* V5Te4 in I4/m, No. 87, external pressure of 1.5 GPa: r²SCAN (remark: doubtful) density of states N(E) averaged over approximately EF ± 0.2 eV 0.266 states/eV per atom, spin polarization P close to the Fermi level 17.16 %, largest atomic spin magnetic moment 2.381 μ_B
* T′-phase lanthanum cuprate, under biaxial strain of +1.6% in the (100) plane, other dimensions fixed: MACE-MPA-0 (machine-learned potential) elastic strain energy 5.947 meV/atom, mean in-plane stress σ∥ (positive = tensile) 3.894 GPa
* Al8PtCoMo2 in R3, No. 146, -4.5% (10-10) biaxial strain: PBEsol average volume per atom 13.9 Å^3/atom
* CoCs2F5 in P4/mmm, No. 123: PET-OMat-S (machine-learned potential) bulk elastic modulus 22 GPa